Computed values

crystal, space group, case, functional, result
zincblende BAs, -, copper on the boron site, r²SCAN, "d_min(Cu–As), q = -1 2.19 Å; off-centre displacement of the Cu atom at charge -1 0.07 Å"
ordered In₀.₇₅Al₀.₂₅As, P4̄3m, "Cu_Al center, ordered alloy", DD-RSH-CAM, "d_min(Cu–As), q = 0 2.47 Å; off-centre displacement of the Cu atom at charge 0 0.01 Å; d_min(Cu–As), q = -1 2.48 Å; off-centre displacement of the Cu atom at charge -1 0.01 Å; d_min(Cu–As), q = -2 2.42 Å; off-centre displacement of the Cu atom at charge -2 0.01 Å"